First-principles data

bare C54-TiSi2(001) versus amorphous SiO2 with 4.1 OH per nm², initial uptake of MoCl5 after the inhibitor trimethoxy(propyl)silane (100 Pa; a full layer wherever it stays), precursor at 10 Pa; transition-state theory on rev-vdW-DF2//r2SCAN+rVV10 (no better than guessing on published processes) (remark: this method missed its lab check on sticking probabilities; first steps on ideal surfaces, not a film's selectivity; one patch of a glass that a learned potential made; the slab has a lower form; this approach missed its lab check on selectivity; uptake on SiO2 may be too low; uptake on TiSi2(001) is rough); log10 of the uptake rate on TiSi2(001) over that on SiO2 (250 °C) 2.0; log10 of the uptake rate on TiSi2(001) over that on SiO2 (400 °C) 2.5; log10 of the uptake rate on TiSi2(001) over that on SiO2 (550 °C) 2.8